Compound & Space group & Case & Method & Remark & Result \\
\hline
Au3Pd8(001) slab & No. 12 & 9.7 Å thick film & SG4 & - & DOS within ~0.2 eV of EF 1.677 states/eV per atom \\
CoCrP2 & P21/m & - & r2SCAN & - & DOS within ~0.2 eV of EF 0.572 states/eV per atom \\
PdRh4Mg5(110) slab & No. 123 & 8.8 Å thick film & HSE06 & doubtful & DOS within ~0.2 eV of EF 0.301 states/eV per atom \\
Ga2Pd4LaCa(11-20) slab & No. 187 & 6.5 Å thick film & HSE06 & doubtful & DOS within ~0.2 eV of EF 0.496 states/eV per atom \\
PtTa(001) slab & No. 51 & 9.9 Å thick film & MVS & - & DOS within ~0.2 eV of EF 0.745 states/eV per atom \\
Ta2CSb2 & R-3m & sheet, 1 layer & r²SCAN+rVV10 & - & DOS within ~0.2 eV of EF 0.414 states/eV per atom \\
Ni7Mo6(10-11) slab & No. 166 & 4.0 Å thick film & HSEsol & - & DOS within ~0.2 eV of EF 0.652 states/eV per atom \\
ZnCu3 & No. 194 & - & BEEF-vdW & - & DOS within ~0.2 eV of EF 0.257 states/eV per atom \\
SnPt8(001) slab & No. 139 & 5.9 Å thick film & PBEsol & - & DOS within ~0.2 eV of EF 1.165 states/eV per atom \\
YPd2ZnGa2 & P-3m1 & (10-10) surface, 11.0 Å film & r²SCAN+SOC & - & DOS within ~0.2 eV of EF 0.513 states/eV per atom \\
InPt4 & - & (100) slab, approximately 9 Å thick, {310} in cubic notation, with iridium replacing the outermost platinum & r2SCAN & - & DOS within ~0.2 eV of EF 1.139 states/eV per atom \\
Al4TaTi(010) slab & No. 63 & 18.2 Å thick film & WC & - & DOS within ~0.2 eV of EF 0.479 states/eV per atom \\
MoZrGe(001) slab & No. 62 & 4.1 Å thick film & vdW-DF2 & - & DOS within ~0.2 eV of EF 1.033 states/eV per atom \\
CoPuC2(010) slab & No. 38 & 4.5 Å thick film & r²SCAN+SOC & doubtful & DOS within ~0.2 eV of EF 0.748 states/eV per atom; maximum spin magnetic moment on a single atom 4.921 Bohr magnetons; max. abs. orbital moment on a single atom 1.449 Bohr magnetons \\
Mg3AgCu2 & P4/mmm & (110) surface, 8.8 Å film & HSE06 & doubtful & DOS within ~0.2 eV of EF 0.335 states/eV per atom \\
Ni2SrSi(100) slab & No. 59 & 7.9 Å thick film & SG4 & doubtful & DOS within ~0.2 eV of EF 0.536 states/eV per atom \\
NiYSiN & No. 129 & - & mBEEF & - & DOS within ~0.2 eV of EF 0.362 states/eV per atom \\
Sr2Ba5(11-20) slab & No. 166 & 10.2 Å thick film & r2SCAN & - & DOS within ~0.2 eV of EF 1.271 states/eV per atom \\
Hf2WTiC4 & R3m & (11-20) surface, 6.3 Å film & r2SCAN & - & DOS within ~0.2 eV of EF 0.350 states/eV per atom \\
Ti6CoCu & I4/mmm & (100) surface, 8.4 Å film & PBEsol & - & DOS within ~0.2 eV of EF 1.296 states/eV per atom \\
Ag2ScY3(110) slab & No. 123 & 5.0 Å thick film & r2SCAN & - & DOS within ~0.2 eV of EF 1.166 states/eV per atom \\
Pt3Pd2Zn4 & P-3m1 & (11-20) surface, 4.3 Å film & r²SCAN+D3(BJ)-ATM & - & DOS within ~0.2 eV of EF 0.387 states/eV per atom \\
westerveldite (iron arsenide) & - & (001)-oriented surface, 5.9 Å thick film & PBEsol & not the ground state & DOS within ~0.2 eV of EF 1.082 states/eV per atom; spin polarization ratio near the Fermi energy -41.25 %; maximum spin magnetic moment on a single atom 1.940 Bohr magnetons \\
TiCrMnAl & F-43m & - & rMS-RPBEl & doubtful & DOS within ~0.2 eV of EF 0.771 states/eV per atom; average vF 2.385 10⁵ m/s; spin polarization ratio near the Fermi energy -84.40 %; maximum spin magnetic moment on a single atom 2.334 Bohr magnetons \\
Rh2LaP2(100) slab & No. 129 & 8.3 Å thick film & r2SCAN & - & DOS within ~0.2 eV of EF 0.380 states/eV per atom \\
CrRh2Te4 & C2/m & (110) surface, 11.3 Å film & PBEsol & - & DOS within ~0.2 eV of EF 0.612 states/eV per atom; spin polarization ratio near the Fermi energy 8.72 %; maximum spin magnetic moment on a single atom 2.899 Bohr magnetons \\
Zn2RuSc2 & No. 139 & - & HISS & doubtful & DOS within ~0.2 eV of EF 0.223 states/eV per atom \\
Hf5N4 & I4/m & - & LDA & - & DOS within ~0.2 eV of EF 0.440 states/eV per atom \\
Sc3Pd2In3 & P-62m & (10-10) surface, 19.2 Å film & HISS & - & DOS within ~0.2 eV of EF 0.500 states/eV per atom \\
Al2HfSc4(0001) slab & No. 166 & 7.3 Å thick film & LDA (VWN) & - & DOS within ~0.2 eV of EF 1.726 states/eV per atom \\
CaNiSi3 & I4mm & - & LDA & - & DOS within ~0.2 eV of EF 0.288 states/eV per atom \\
MnRaSbF(100) slab & No. 129 & 6.7 Å thick film & PBEsol & not the ground state & DOS within ~0.2 eV of EF 0.496 states/eV per atom; spin polarization ratio near the Fermi energy 42.23 %; maximum spin magnetic moment on a single atom 3.075 Bohr magnetons \\